Computed values

A (100) slab of Au8Sn (I4/mmm, #139) (8.8 Å slab) was studied in HSE06, where its DOS near EF (about ±0.2 eV) equals 0.251 states/eV per atom.
Within r²SCAN+SOC, the (110) surface of Sr2MgZn (P4/mmm) (13.7 Å film) is found to have a DOS near EF (about ±0.2 eV) of 0.826 states/eV per atom.